Computed values

compound; space group; system; functional; remark; result
wurtzite gallium mononitride; P6_3mc; interstitial Pt atom (Pt_i), charge +1, spin 1/2, about C1 symmetry, nucleus: Ga with 4 N at 1.92 to 1.98 Å and 1 Pt at 2.65 Å, 2.65 Å from the atom with the most spin; r²SCAN on HSE06 geometries; "the isotropic part lacks core polarization; in a test radical the isotropic part was over 25% off the all-electron value"; "isotropic ⁶⁹Ga hyperfine coupling a -23.1 MHz; axial ⁶⁹Ga hyperfine coupling b (A∥ = a + 2b) 0.63 MHz"
hydroxylated m-HfO2(001) (7.6 bridging OH nm⁻²); -; reaction O-H* + Zr(NMe2)4 → O-Zr(NMe2)3* + HNMe2 (first ligand exchange), simulation cell of area 1.06 nm²; rev-vdW-DF2//r²SCAN+rVV10; "not checked against measurements; crowded by its periodic images"; adsorption energy before reaction (negative if bound) -1.94 eV